Within HSE06 on r²SCAN geometries, an O atom (bonded to 3 In and 1 Ga; 3.18 Å from the defect) at an O vacancy (charge 0; the missing O was bonded to 2 In and 1 Ga; nearest metals Ga at 1.6 Å, In at 2.0 Å, In at 2.3 Å, In at 3.6 Å and In at 3.7 Å) in a-InGaO (In:Ga = 1:1) (remark: such values missed their lab check; a learned potential made the glass) is found to have a C_Q (e²qQ/h) of ¹⁷O of 1.37 MHz.
The reaction Cl(g) + H* → HCl(g) (abstraction by a radical) at a surface C atom on H-terminated 4H-SiC(000-1) (simulation box cross-sectional area: 0.98 nm2) was studied in r²SCAN+rVV10 (remark: not checked against measurements), where its reaction energy with reactants and products at infinite separation equals -0.19 eV.
Cu replacing Zn in zinc telluride (global-minimum configuration found for each charge state) was studied in HSE06 hybrid DFT (remark: not checked against measurements), where its Ω_rel for q = -1 with EF at the valence-band maximum equals -8.0 Å³, its relaxation volume ΔV_rel of the -1 charge state, Fermi energy at the conduction band edge equals -25.5 Å³, its dΔE_f/dε for (001) in-plane biaxial strain (positive in tension), q = -1, εF = 0 at the VBM equals 22 meV/% and its formation energy change per unit tensile strain under [110] uniaxial stress, q = -1, EF at the valence band maximum equals 11 meV/%.
Within DFT (PBEsol), the band of the scissor of NH2 bonded to Ru and Si (one mode per cell) at the reacting site after the step Ru(dmbd)(CO)3 → Ru(dmbd)(CO)2* + CO (dmbd = 2,3-dimethylbutadiene) on β-Si3N4(0001) with 6.0 NH2 and 6.0 NH per nm² (1.5 nm² cell) (remark: not checked against measurements; the product may have lower forms) is found to have a surface-normal component of the infrared intensity per cell of 1.4 km/mol.